Q: What does r2SCAN give for La2Mg12In7 in P-3?
A: The first-neighbor distance r(Mg–In) is 2.89 Å and the first-neighbor distance r(La–In) is 3.43 Å.

Task: estimate the r²SCAN+U result for Fr2KMnF6 in I4/mmm.
Answer: net spin moment 0.40 μB per atom

Task: estimate the r2SCAN result for Ti5SiSb2 in I4/mcm.
Answer: Bader partial charge averaged over Ti sites 1.01 e, Bader partial charge averaged over Si sites -1.66 e and Bader partial charge averaged over Sb sites -1.71 e

Task: estimate the r2SCAN result for Zr2Zn2Ga in C2/m.
Answer: 450 nm reflectance 43 %, 550 nm reflectance 48 %, 633 nm reflectance 50 % and 650 nm reflectance 50 %

Q: What does r2SCAN give for Sc2HfGaC in P4/mmm?
A: The electric field gradient V_zz at Sc is -11.0 ×10²¹ V/m², the asymmetry parameter η of the Sc EFG tensor is 0.14, the magnitude of e²qQ/h at the Sc site is 58.7 MHz, the maximum scandium nuclear quadrupole resonance (NQR) frequency is 12.6 MHz, the electric field gradient V_zz at Hf is -69.1 ×10²¹ V/m² and the asymmetry parameter η of the Hf EFG tensor is 0.00.

Q: What does r2SCAN give for Ca2La3Sn4 in P21/c?
A: The Bader partial charge averaged over Ca sites is 1.39 e, the Bader partial charge averaged over La sites is 1.32 e and the Bader partial charge averaged over Sn sites is -1.68 e.

Q: What does r²SCAN+rVV10 give for TcO3F (pertechnetyl fluoride) in P2_1/c?
A: The elastic tensor component C46 is 1.1 GPa.

Task: estimate the r²SCAN+rVV10 result for Ba2Pt4InBi3 in P-4m2.
Answer: average volume of barium atoms by Bader partitioning 26.3 Å^3, average volume of platinum atoms by Bader partitioning 26.7 Å^3, average volume of indium atoms by Bader partitioning 20.9 Å^3 and average volume of bismuth atoms by Bader partitioning 24.9 Å^3